{"formula": "Cs2BaCd2Te4", "sg": "C2/m", "xc": "PET-OMat-S (machine-learned potential)", "formation energy from the elements [eV atom⁻¹]": -1.02}
{"formula": "CaZnSn", "sg": "F-43m", "xc": "PET-MAD-S 1.6 (machine-learned potential)", "formation energy from the elements [eV atom⁻¹]": -0.53}
{"formula": "Ga₃Al₂P₂As₃", "sg": "C2, No. 5", "xc": "PET-OMat-S+D3(BJ) (machine-learned potential)", "formation energy from the elements [eV atom⁻¹]": -0.39}
{"formula": "NbB₂", "sg": "P6₃/mmc, No. 194", "xc": "PBEsol", "formation energy from the elements [eV atom⁻¹]": -0.69, "experimental value": "NbB2 (hexagonal, P6/mmm): formation enthalpy -246.9 kJ/mol"}
{"formula": "Ba₂AlGa₃Se₈", "sg": "Pm, No. 6", "xc": "PET-MAD-S 1.6 (machine-learned potential)", "formation energy from the elements [eV atom⁻¹]": -1.36}
{"formula": "Y₃In₃Se₂S₄", "sg": "P1, No. 1", "xc": "LDA", "remark": "doubtful: it includes the strain energy of another functional's geometry", "formation energy from the elements [eV atom⁻¹]": -1.42}
{"formula": "Li2CdLa3Pd3", "sg": "Amm2", "xc": "OFR2", "remark": "doubtful: it includes the strain energy of another functional's geometry", "formation energy from the elements [eV atom⁻¹]": -0.59}
{"formula": "Ti₂V₂GaS₈", "sg": "Imm2, No. 44", "xc": "SevenNet-l3i5 (machine-learned potential)", "formation energy from the elements [eV atom⁻¹]": -1.08}
{"formula": "Y₈CoAg₂", "sg": "C2/m, No. 12", "xc": "MS-B86bl", "formation energy from the elements [eV atom⁻¹]": -0.14}
{"formula": "Hf2Ti2SnS10", "sg": "C2/m", "case": "sheet, 1 layer", "xc": "SOGGA", "remark": "doubtful: it includes the strain energy of another functional's geometry", "formation energy from the elements [eV atom⁻¹]": -1.20}
{"formula": "CaMgAu₄In₂", "sg": "R-3m, No. 166", "xc": "SG4", "remark": "doubtful: it includes the strain energy of another functional's geometry", "formation energy from the elements [eV atom⁻¹]": -0.46}
{"formula": "BaLaAu4", "sg": "P6/mmm", "xc": "HSE06", "remark": "doubtful: it includes the strain energy of another functional's geometry", "formation energy from the elements [eV atom⁻¹]": -0.78}
{"formula": "In2Al3GaP6", "sg": "Cm", "xc": "PBEsol", "formation energy from the elements [eV atom⁻¹]": -0.22}
{"formula": "Hf₃TiIn₂Al₂", "sg": "I4mm, No. 107", "xc": "r²SCAN+rVV10+SOC", "formation energy from the elements [eV atom⁻¹]": -0.35}
{"formula": "Be₂ZnCdSi₄P₈", "sg": "C2, No. 5", "xc": "r2SCAN", "formation energy from the elements [eV atom⁻¹]": -0.28}
{"formula": "perovskite ScVO₃", "xc": "PBEsol", "formation energy from the elements [eV atom⁻¹]": -2.94}
{"formula": "Sr₃VPO₈", "sg": "R3m, No. 160", "xc": "LAK", "remark": "doubtful: it includes the strain energy of another functional's geometry", "formation energy from the elements [eV atom⁻¹]": -3.21}
{"formula": "LiCo₂IO₆", "sg": "R3, No. 146", "xc": "HSE06", "remark": "doubtful: it includes the strain energy of another functional's geometry", "formation energy from the elements [eV atom⁻¹]": -0.97}
{"formula": "Ti₃VC₃", "sg": "Cmcm, No. 63", "xc": "LDA", "remark": "doubtful: it includes the strain energy of another functional's geometry", "formation energy from the elements [eV atom⁻¹]": -0.75}
{"formula": "RhGeO₄", "sg": "Cmmm, No. 65", "xc": "PBEsol", "formation energy from the elements [eV atom⁻¹]": -1.30}
{"formula": "La₂AgSi₂", "sg": "C2/m, No. 12", "xc": "PET-OMAD-S (machine-learned potential)", "formation energy from the elements [eV atom⁻¹]": -0.68}
{"formula": "Fe₂NiAs", "sg": "I-4, No. 82", "xc": "HSE06", "remark": "doubtful: it includes the strain energy of another functional's geometry", "formation energy from the elements [eV atom⁻¹]": -0.02}
{"formula": "Sc₈Te₃S", "sg": "I4mm, No. 107", "xc": "r2SCAN", "formation energy from the elements [eV atom⁻¹]": -0.94}
{"formula": "La₂CuSn₆", "sg": "Amm2, No. 38", "xc": "PBEsol", "formation energy from the elements [eV atom⁻¹]": -0.55}
{"formula": "Zn₂SiO₄-V", "xc": "BEEF-vdW", "remark": "doubtful: it includes the strain energy of another functional's geometry", "formation energy from the elements [eV atom⁻¹]": -1.96, "experimental value": "Zn2SiO4 (R-3): formation enthalpy -1644 kJ/mol"}
{"formula": "BaPdP", "sg": "I4₁md, No. 109", "xc": "SCAN+rVV10", "remark": "doubtful: it includes the strain energy of another functional's geometry", "formation energy from the elements [eV atom⁻¹]": -1.03}
{"formula": "In₄AlP₄Sb", "sg": "Imm2, No. 44", "xc": "N12", "remark": "doubtful: it includes the strain energy of another functional's geometry", "formation energy from the elements [eV atom⁻¹]": -0.16}
{"formula": "Hf₂NbZr₃GeSi₂", "sg": "Amm2, No. 38", "xc": "PET-MAD-S 1.6 (machine-learned potential)", "formation energy from the elements [eV atom⁻¹]": -0.61}
{"formula": "Ba4PtP", "sg": "C2/c", "xc": "vdW-DF3-opt2", "remark": "doubtful: it includes the strain energy of another functional's geometry", "formation energy from the elements [eV atom⁻¹]": -0.68}
{"formula": "Ta₄W₂Mo₃", "sg": "P-3m1, No. 164", "xc": "AM05", "remark": "doubtful: it includes the strain energy of another functional's geometry", "formation energy from the elements [eV atom⁻¹]": -0.14}
{"formula": "FrLiHgS₂", "sg": "I-4m2, No. 119", "xc": "HSE06", "remark": "doubtful: it includes the strain energy of another functional's geometry", "formation energy from the elements [eV atom⁻¹]": -0.94}
{"formula": "Co₂ZnSn₄", "sg": "R-3m, No. 166", "xc": "PBEsol", "formation energy from the elements [eV atom⁻¹]": -0.11}